We ran HSEsol on sodium metasilicate (Na2SiO3) (No. 36) and found that its calculated band gap is 5.72 eV. When YAlCO (P63mc) is calculated with DFT-HSE06, the calculated band gap is 2.19 eV.